[DFT-HSE06] Zn2InPN4 (space group Pmn21): calculated Eg (direct) = 2.88 eV, bandgap calculated with spin–orbit coupling (SOC) = 2.86 eV
[B3LYP] Ta₁₆ScBa₇O₄₈ (space group Cm, no. 8): calculated E_gap = 1.78 eV
[DFT-r2SCAN] Cu16Fe9Si7Se32 (space group C2) (remark: the magnetic order is undecided): maximum local moment m_max = 3.41 μB, magnetization = 0.00 T, abs(P(EF)) = 0.00 %, min(E_non-FM) − EFM = -54.7 meV per magnetic atom
[DFT-r2SCAN] (131)-oriented Ga₂Ta surface (space group Cmcm, no. 63): workfunction = 4.40 eV
[DFT-r2SCAN] InPd₂O₄ (space group I4₁/a, no. 88): ρ_calc = 8.19 g/cm3, formation energy with respect to competing phases = 32 meV/atom, atomisation energy per atom = 4.15 eV per atom, D(EF) = 0.19 per eV per atom
[DFT-r2SCAN] PdHf₁₅Si₁₆ (space group Cm, no. 8): E_f = -0.78 eV per atom
[r2SCAN+rVV10] hexagonal zirconium monoxide: surface energy for the energetically favored orientation and termination = 1.94 J/m2, WF of the most easily formed facet in its most stable termination = 3.22 eV
[DFT-HSE06] Nb₃₆CuSr₅O₉₆ (space group P1, no. 1): calculated E_gap = 2.60 eV